crystal	symmetry	system	theory	remark	result
URhGa5	P4/mmm, tetragonal	uniaxial [100] strain of +1.6%	PBEsol	-	cell volume per atom 17.5 A^3/atom
MgInSnSb	P4mm, tetragonal	-	HSE06	-	theoretical Eg 0.00 eV
GaAl6NAs6	Cm, monoclinic	uniaxial [100] strain of -2.4%	r²SCAN	-	theoretical Eg 0.88 eV
SiO2	P6322, hexagonal	uniaxial [0001] strain of -2.4%	TASK	doubtful	directional harmonic mean hole mass ⟨1/mh*⟩⁻¹ 1.609 m_e
HfPt2S2Se4	P3m1, trigonal	under 1 GPa	r2SCAN+D3(BJ)	-	theoretical minimum direct band gap 1.048 eV
In3Al2GaN5Sb	Cm, monoclinic	at the lattice parameters of In3Al2GaN5As	HSE06	-	theoretical Eg 0.00 eV
SrPS4	P-1, triclinic	-	DD-PBE0	-	theoretical Eg 3.37 eV
Mo2Ir3Co3	P-6m2, hexagonal	-	r²SCAN	-	net magnetic moment μ 0.46 Bohr magnetons per atom
Na2TlInBr4	Imma, orthorhombic	-	PBEsol	-	me* 0.49 m_e
Ru6Al4SiGe	C2/m, monoclinic	uniaxial [100] strain of +1%	TPSS	-	cell volume per atom 13.3 A^3/atom
rocksaline MgWN2	-	-	PBEsol	-	E_f -1.05 eV/atom
AgSnBi2Te4	P2/m, monoclinic	-	HSE06	-	theoretical Eg 0.00 eV